DFT results

formula	symmetry	system	functional	volume [Å³/atom]
ScHfMo4	F-43m	-	TM	17.9
YAgSSe	Cmm2	-	PBEsol	22.2
Ca4Ag	I4/m	-	PBEsol	33.9
NbWIr2	Pmmm	-	AM05	15.0
KMgBi	P4/nmm	-	SCAN	33.6
Na2Cs	P63/mmc	-	PET-OMAD-S (machine-learned potential)	53.8
Sc4Au3In	R-3m	-	LDA	18.9
AlB4N5	I-4m2	pressure: 5 GPa	PET-MAD-S 1.6 (machine-learned potential)	6.6
KLiPdCl6	P312	ε_biax = -2.4% in the (11-20) plane	PET-OMat-S (machine-learned potential)	27.1
Lu3N2	P-3m1	-	r²SCAN+SOC	16.3
Mg2La3In	P4/mmm	-	r2SCAN	31.5
LaNiAs	P63/mmc	-	PBEsol	19.9
Ba2HfFeO6	Fm-3m	-	BEEF-vdW	13.7
Ba4Sc4As3P	I4mm	-	HISS	33.2
Zr4SnGe	Imma	-	PBEsol	20.9
CaPdP	P63/mmc	-	rev-vdW-DF2	19.7